DFT results

r²SCAN+rVV10 with HSE06 band edges gives the NaTmS₂ (10-14) (R-3m)/GaAs (100) (F-43m) interface (remark: 4f levels left out) a valence band offset of NaTmS₂ with respect to GaAs of -2.14 eV and a conduction band offset of NaTmS₂ with respect to GaAs of -0.281 eV.

r2SCAN predicts that the (011) surface of Y2Mo3Si4 [P21/c] has an E_vac − E_F of 3.44 eV.

r²SCAN+rVV10 with HSE06 band edges predicts that Ag (100) (Fm-3m) deposited on RbN₃ (112) (I4/mcm) (remark: this method failed a lab check: a barrier's change between two metals on one substrate) has a Φ_Bn of 2.87 eV and a Φ_Bp of 2.68 eV.

a dielectric-dependent hybrid with spin–orbit coupling predicts that the SrSnO₃/KTaO₃ interface on SrSnO₃(001) has a valence band offset of SrSnO₃ with respect to KTaO₃ of -0.499 eV, a theoretical energy gap of SrSnO₃ of 4.28 eV and a theoretical energy gap of KTaO₃ of 3.66 eV.

PBEsol gives LaSnBi [Cmcm, No. 63] a ΔE_f of -0.78 eV per atom.

HSE06 with spin–orbit coupling predicts that the Si/Si₀.₃₁₂₅Ge₀.₆₈₇₅ interface on Si₀.₇₅Ge₀.₂₅(001) has a conduction band offset of Si₀.₃₁₂₅Ge₀.₆₈₇₅ with respect to Si of 0.401 eV, a valence band offset of Si with respect to Si₀.₃₁₂₅Ge₀.₆₈₇₅ of -0.592 eV, a theoretical energy gap of Si of 0.961 eV and a theoretical energy gap of Si₀.₃₁₂₅Ge₀.₆₈₇₅ of 0.771 eV.

r²SCAN+rVV10 predicts that AgCl (111) (Fm-3m) on SrUO₄ (01-12) (R-3m) has a work of separation of 0.685 J/m2, a minimum distance across the interface d_min of 2.23 angstrom and an interfacial dipole of 1.19 eV.

r²SCAN+rVV10 with HSE06 band edges gives 1L-PtSeS/1L-WTeS a conduction band offset of PtSeS with respect to WTeS of -0.215 eV.

r²SCAN+rVV10 with HSE06 band edges predicts that 1L-PdSe₂/1L-MoSSe has a conduction band offset of PdSe₂ with respect to MoSSe of -0.0487 eV.

r²SCAN with HSE06 band edges predicts that the amorphous Al₂O₃–Be₃Ti interface (remark: a learned potential made the glass; doubtful) has a Φ_Bp of 4.66 eV.

r²SCAN+rVV10 with HSE06 band edges gives the BaO₂ (110) (I4/mmm)/Bi₂Se₃ (0001) (R-3m) interface a valence band offset of BaO₂ with respect to Bi₂Se₃ of 0.0356 eV and a conduction band offset of BaO₂ with respect to Bi₂Se₃ of 3.67 eV.

r²SCAN+rVV10 gives P-6m2 TaN(10-11) on I-42d AgInS2(110) (remark: this method failed a lab check: work of separation) a work of separation of 3.02 J/m2.

r²SCAN+rVV10 gives LuIr₂ (110) (Fd-3m) on YAlO₃ (001) (Pnma) a minimum distance across the interface d_min of 2.11 angstrom and an interfacial dipole of -0.382 eV.

r²SCAN+rVV10 gives ZnIn₂Se₄ (100) (I-4) on AlInP₂ (100) (P-4m2) [zincblende (110)] a work of separation of 0.705 J/m2, a minimum distance across the interface d_min of 2.37 angstrom and an interfacial dipole of 0.595 eV.

r²SCAN+rVV10 gives BaS₃ (100) (P-42₁m) on MoTe₂ (0001) (P6₃/mmc) a work of separation of 0.276 J/m2, a minimum distance across the interface d_min of 3.09 angstrom and an interfacial dipole of 0.0920 eV.

r²SCAN+rVV10 with HSE06 band edges predicts that Pnma Ni2Ge(001) on R-3m YOF(01-12), fit 2 (remark: this method failed a lab check: a barrier's change between two metals on one substrate) has a Φ_Bn of 2.96 eV and a Φ_Bp of 3.70 eV.

r²SCAN+rVV10 predicts that ML PdS₂/Pt (110) (remark: the sheet didn't stay whole) has a work of adhesion W_adh for rigid separation of 2.07 J/m2, a monolayer–substrate separation of 2.04 angstrom, a contact work function of 5.38 eV and a vacuum level change (sheet-covered minus bare surface) of -0.412 eV.

r²SCAN+rVV10 predicts that MgTe₂O₅ (001) (Pbcn) on PbS (110) (Fm-3m) has a work of separation of 0.372 J/m2, a minimum distance across the interface d_min of 2.79 angstrom and an interfacial dipole of -0.327 eV.

r²SCAN+rVV10 with HSE06 band edges gives R-3m PtCoO2(0001) on I-42d CuInSe2(110) (remark: this method failed a lab check: a barrier's change between two metals on one substrate) a Φ_Bn of -0.186 eV and a Φ_Bp of 0.928 eV.

r²SCAN+rVV10 gives a film of RuAl (110) on polar orthorhombic hafnia-type ZrO₂ (210) an equilibrium interfacial distance d_0 of 1.70 angstrom.

r²SCAN+rVV10 predicts that MoP (10-11) (P-6m2) on InPO₄ (001) (Cmcm) has a minimum distance across the interface d_min of 2.01 angstrom.

r²SCAN+rVV10 predicts that LaSeF (10-10) (P6₃/mmc) on CsF (100) (Fm-3m) has a work of separation of 0.570 J/m2, a minimum distance across the interface d_min of 2.44 angstrom and an interfacial dipole of 1.89 eV.

r²SCAN+rVV10 with HSE06 band edges predicts that P-62m TaN(11-20) on Pm-3m SrTiO3(100) (remark: this method failed a lab check: a barrier's change between two metals on one substrate) has a Φ_Bn of 0.308 eV and a Φ_Bp of 3.03 eV.

r²SCAN+rVV10 with HSE06 band edges predicts that the AlAs (110) (F-43m)/HfS₂ (0001) (P-3m1) interface has a valence band offset of AlAs with respect to HfS₂ of 0.928 eV and a conduction band offset of AlAs with respect to HfS₂ of 1.06 eV.

HSE06 with spin–orbit coupling gives the InAs₀.₅₆₂₅P₀.₄₃₇₅/In₀.₉₃₇₅Ga₀.₀₆₂₅As₀.₆₈₇₅P₀.₃₁₂₅ interface on InP(001) a conduction band offset of In₀.₉₃₇₅Ga₀.₀₆₂₅As₀.₆₈₇₅P₀.₃₁₂₅ with respect to InAs₀.₅₆₂₅P₀.₄₃₇₅ of -0.0548 eV, a valence band offset of InAs₀.₅₆₂₅P₀.₄₃₇₅ with respect to In₀.₉₃₇₅Ga₀.₀₆₂₅As₀.₆₈₇₅P₀.₃₁₂₅ of -0.0589 eV, a theoretical energy gap of InAs₀.₅₆₂₅P₀.₄₃₇₅ of 0.767 eV and a theoretical energy gap of In₀.₉₃₇₅Ga₀.₀₆₂₅As₀.₆₈₇₅P₀.₃₁₂₅ of 0.653 eV.

r2SCAN predicts that the (11-1) surface of Sr2YNbO6 [P21/c] has a surface energy per unit area of 1.16 J/m2.

r2SCAN predicts that the (100) HfFe₂Si₂ surface [Pbcm, No. 57] has a surface energy per unit area of 2.12 J/m2.

r²SCAN+rVV10 gives Cu₂ZnSiS₄ (010) (Pmn2₁) on LaSeF (0001) (P6₃/mmc) a work of separation of 0.262 J/m2, a minimum distance across the interface d_min of 2.29 angstrom and an interfacial dipole of 0.279 eV.

r²SCAN+rVV10 predicts that Pnma BaH2(100) on F-43m ZnS(110) has a work of separation of 1.12 J/m2, a minimum distance across the interface d_min of 1.63 angstrom and an interfacial dipole of -1.82 eV.

r²SCAN+rVV10 with HSE06 band edges gives ML antimonene/Ru (11-20) (remark: the sheet didn't stay whole; this method failed a lab check: a barrier's change between two contacts, against spectra) a Φ_Bn of 1.00 eV and a Φ_Bp of 0.467 eV.

r²SCAN+rVV10 gives Ag₃Sn (100) (Pmmn) on YPtSb (110) (F-43m) (remark: this method failed a lab check: work of separation) a work of separation of 1.56 J/m2.

r2SCAN gives Y₄Mg₃O₉ [R32, No. 155] a net magnetic moment μ of 0.00 Bohr magnetons per atom.